Computed values

HSE06 ΔSCF on r²SCAN+rVV10 geometries predicts that a surface Zr atom (bonded to 6 O, and to N of the adsorbate; 0.8 Å below the adsorbate-free surface's top heavy atom) beside intact adsorbed SiMe3(NHSiMe3) on ZrO2(-111) (monoclinic, clean surface) (coverage = 0.75/nm2) (remark: its lab check passed, but had no case like this; at best metastable, as a reacted form is lower; less sure for a transition metal in a compound) has a ΔBE(Zr 3d5/2) vs. the substrate peak of -0.08 eV.